compound & case & method & remark & C_Q(¹¹⁵In) [MHz] \\
\hline
amorphous ternary oxide containing indium and gallium in a mole ratio of 2 to 1 & In atom (bonded to 6 O; 3.81 Å from the defect) at an O vacancy holding two H (charge 0; as two H on metals; the missing O was bonded to 2 In and 2 Ga; nearest metals In at 1.9 Å, Ga at 2.1 Å, In at 2.1 Å, Ga at 2.9 Å and Ga at 3.4 Å) & LAK on r2SCAN geometries & such values missed their lab check, which had only other elements; a learned potential made the glass; includes a lasting rearrangement of the glass & 125 \\